low quartz (silica), gallium–hydrogen defect pair (Ga_Si–Hᵢ), energetically preferred configuration in each charge state
functional: r2SCAN
remark: not checked against measurements
Ω_rel at q = 0: 10.5 Å^3
slope of the defect formation energy versus biaxial strain in the (001) plane (tensile positive) for charge state 0: -53 meV/%
lowest slope of formation energy vs. tensile strain among defect orientations, uniaxial stress along [100], charge 0: -42 meV/%
strain derivative of the defect formation energy for uniaxial stress along [100] (tensile strain positive), charge state 0, maximum over defect orientations: 0 meV/%